DFT results

thermally activated (plasma-free) ALD of WSi2 on tetragonal WSi2(112) with Si termination, half-cycles in the order W(CO)6, Si3H8, doses: 10 Pa for 2 s then 100 Pa for 10 s, with 5 s purges by a mean-field microkinetic model on RPBE//rev-vdW-DF2 (worse than guessing on published processes) (remark: this model missed its lab check; growth from the precursor alone may be false; the model has no sink for the precursor's carbon, so any that stays limits growth; saturation is unsure, as dense layers rebuild the surface; no growth of WSi2; that may be false, as this functional puts deposition too far uphill) => net Si growth per cycle (400 °C) 0.00 atoms/nm², net W growth per cycle (400 °C) 0.00 atoms/nm²
thermal ALD of TiSi2 on Si-terminated C54-TiSi2(111) from Ti(N(CH3)2)2Cl2, then Si2H6, doses: 10 Pa for 2 s then 100 Pa for 10 s, with 5 s purges by a mean-field microkinetic model on optB88-vdW//rev-vdW-DF2 (worse than guessing on published processes) (remark: this model missed its lab check; growth from the precursor alone may be false; the model has no sink for the precursor's carbon, so any that stays limits growth; some by-products' volatility is assumed; saturation is unsure, as dense layers rebuild the surface; no growth of TiSi2, with solid SiC favoured; that may be false, as this functional puts deposition too far uphill) => net Si growth per cycle (100 °C) 0.00 atoms/nm², net Ti growth per cycle (100 °C) 0.00 atoms/nm², net Si growth per cycle (200 °C) 0.00 atoms/nm², net Ti growth per cycle (200 °C) 0.00 atoms/nm²